Q: What does r2SCAN+rVV10 give for a surface Ta atom (bonded to H and 10 Ta, and to N of the adsorbate; 0.1 Å above the adsorbate-free surface's top heavy atom) beside the adsorbed product of the step NH2* → NH* + H* (earlier: NH2 is adsorbed alone) on clean (110) surface of tantalum (at a coverage of 0.81/nm²) (remark: the product may have lower forms)?
A: The bond length d(Ta-H) is 2.05 Å, the shortest Ta-Ta bond distance is 2.81 Å, the largest bonded Ta–Ta distance is 3.31 Å and the Ta–N bond length to the adsorbate is 2.51 Å.